Calculated properties

compound  case  functional  remark  ¹⁷O quadrupolar coupling constant C_Q [MHz]
low-density amorphous InGaZnO4 (5.24 g/cm³)  O atom (bonded to 1 Ga and 3 Zn; 3.39 Å from the defect) at an O vacancy holding one H (charge +1; as H on metal; the missing O was bonded to 2 In and 2 Zn; nearest metals In at 2.2 Å, Zn at 2.3 Å, Zn at 3.2 Å, In at 3.3 Å and Ga at 3.5 Å)  HSE06 on r2SCAN geometries  such values missed their lab check; a learned potential made the glass; includes a lasting rearrangement of the glass  -3.13